HSE12 run on Ba2Au4In3Sb in P-4m2, tetragonal, neutral gold monovacancy (V_Au) (site 1 of 3), periodic cell with 30 atoms finished: electronic DOS in a window of about ±0.4 eV centered on the Fermi energy = 0.387 states/eV per atom
hybrid DFT (HSE06) run on yttrium platinum borocarbide (YPt2B2C) in I4/mmm, tetragonal, substitutional nitrogen on the carbon site (N_C), x_N = 11.1% finished: electronic DOS in a window of about ±0.4 eV centered on the Fermi energy = 0.240 states/eV per atom
DFT (r2SCAN) run on Ag4CuIn in P4/mmm, tetragonal (remark: doubtful) finished: electronic DOS in a window of about ±0.4 eV centered on the Fermi energy = 0.295 states/eV per atom
mBEEF run on TaPt6Al in P4/mmm, Ge substituting for Al, 1 in 4 finished: electronic DOS in a window of about ±0.4 eV centered on the Fermi energy = 0.379 states/eV per atom